{"compound": "AlSiCN", "space_group": "Pca21, #29", "system": "wavelength: 405, thickness: 400, diameter: 20, bias: 0.8, gap: HSE06, bands: semilocal", "method": "AMSET (on r2SCAN's bands)", "μn (photodiode) [cm2/V·s]": 730.1, "μp in the photodiode [cm2/V·s]": 151.1}
{"compound": "tetragonal chalcocite (Cu2S)", "system": "wavelength: 530, thickness: 500, diameter: 5, bias: 0, gap: HSE06, bands: semilocal, hole mobility: 2.7", "method": "HSE06, without spin-orbit coupling", "remark": "with an input set by hand", "theoretical energy gap of the photodiode's absorbing layer [eV]": 1.47}
{"compound": "Hf4ZrC4", "space_group": "P-1, #2", "system": "(1-20) slab", "method": "DFT (r2SCAN)", "surface energy γ [J/m2]": 1.9}
{"compound": "Y2CdN", "space_group": "Cmcm, #63", "method": "DFT (r2SCAN)", "net spin moment [μB per atom]": 0.0}
{"compound": "CsLi6NbO6", "space_group": "R-3m, #166", "method": "hybrid DFT (HSE06)", "ΔEf [eV/atom]": -2.2}
{"compound": "La7Nb3W4O30", "space_group": "P-1, #2", "system": "(001) slab", "method": "DFT (r2SCAN)", "VBM depth below vacuum [eV]": 7.2}
{"compound": "Hf2AlGe3", "space_group": "Amm2", "method": "DFT (r2SCAN)", "mass density [g cm⁻³]": 9.44, "energy above the lowest-energy combination of other phases [meV atom⁻¹]": -5, "cohesive energy of the solid [eV/atom]": 5.17, "electronic density of states at the Fermi level N(EF) [per eV per atom]": 0.23}
{"compound": "CaFe2As2", "space_group": "I4/mmm", "method": "r2SCAN+DMFT at 600 K with no U on the anions and a fixed double counting, paramagnetic, from the conductivity under 0.5 eV", "DMFT plasma frequency from the optical conductivity below 0.5 eV [eV]": 2.90}
{"compound": "NaV2O4", "space_group": "C2/c, #15", "method": "derived from Berry phases for the Born charges (r2SCAN+U)", "largest principal Born effective charge of V [e]": 6.44}
{"compound": "LaIrSi3", "space_group": "I4mm, #107", "method": "DFT (r2SCAN)", "bulk elastic modulus [GPa]": 129}
{"compound": "Pb7Bi4Se13", "space_group": "C2/m, #12", "method": "r2SCAN+rVV10", "net spin moment [μB per atom]": 0.0}
{"compound": "BaGaGe2As3", "space_group": "Pnma, #62", "system": "temperature: 300, mass of: Ba, mass: 85.5", "method": "Boltzmann equation in r2SCAN+rVV10, with Ba's mass set to 85.5", "wave-like tunneling fraction of the lattice thermal conductivity at 300 K from the Boltzmann transport equation in r2SCAN with the mass of one element altered [%]": 4.00, "Γ_4ph/Γ_total of heat-carrying phonons at 300 K (r2SCAN, BTE, mass of one element changed) [%]": 6.0, "mean free path above which phonons carry half of the heat at 300 K (Boltzmann transport equation, r²SCAN, altered mass for one element) [nm]": 30.2, "κL along a at 300 K (BTE, r2SCAN, one element's mass modified) [W m⁻¹ K⁻¹]": 2.26, "κL along b at 300 K (r2SCAN, phonon BTE, modified mass for one element) [W m⁻¹ K⁻¹]": 6.02, "c-axis lattice thermal conductivity at 300 K from the Boltzmann transport equation in r2SCAN with the atomic mass of one element altered [W m⁻¹ K⁻¹]": 1.12}
{"compound": "Rb3Au7", "space_group": "Cmmm, #65", "method": "DFT (r2SCAN)", "shear modulus [GPa]": 17, "Young's modulus (Y) [GPa]": 47}
{"compound": "CsV2I6", "space_group": "P-31m", "method": "DFT (r2SCAN)", "remark": "with spin-orbit coupling", "energy above the lowest-energy combination of other phases [meV atom⁻¹]": 33}
{"compound": "SbAsSe3", "space_group": "P21/c", "method": "r2SCAN+rVV10", "V/N [Å³ per atom]": 28}
{"compound": "CuPt-ordered Ga0.5Al0.5As", "space_group": "R3m, #160", "method": "DFT (r2SCAN)", "λ (r2SCAN, electron doping of 0.1 e/atom)": 0.50, "α²F-weighted log-average phonon energy from r2SCAN with 0.1 excess electrons per atom [meV]": 12.1, "r2SCAN superconducting transition temperature from anisotropic theory with 0.1 added electrons per atom [K]": 1.4, "Tc at 0.1 e/atom electron doping (r2SCAN) [K]": 1.4}